{"compound": "Ru (elemental ruthenium)", "system": "(10-10)-oriented slab, roughly 9 Å in thickness, outermost Ru sites occupied by Pt", "method": "PBEsol", "calculated band gap [eV]": 0.00}
{"compound": "VTaTe5Se3", "space_group": "P1, No. 1", "method": "PBEsol", "calculated band gap [eV]": 0.00}
{"compound": "LaYO3 (lanthanum yttriate)", "space_group": "P3m1, No. 156", "method": "PBE0@PBE", "calculated band gap [eV]": 6.67}
{"compound": "ordered Mg0.5Zn0.5O", "space_group": "P4/mmm, No. 123", "method": "PBEsol", "calculated band gap [eV]": 1.56, "lab value": "Mg0.5Zn0.5O (alloy): band gap 4.5 eV (film)"}
{"compound": "Al5Mo", "space_group": "P6_322, No. 182", "method": "r²SCAN+rVV10", "calculated band gap [eV]": 0.00}
{"compound": "Sn2Pd2TiZr", "space_group": "P-4m2, No. 115", "method": "PBE", "calculated band gap [eV]": 0.48}
{"compound": "(100) AlNO4 surface", "space_group": "P2_1, No. 4", "system": "11.6 Å slab", "method": "PBEsol", "calculated band gap [eV]": 2.03}
{"compound": "diamond cubic elemental silicon", "space_group": "Fd-3m, No. 227", "method": "HSE06@PBE", "calculated band gap [eV]": 1.17, "lab value": "band gap 1.14 eV (diamond)"}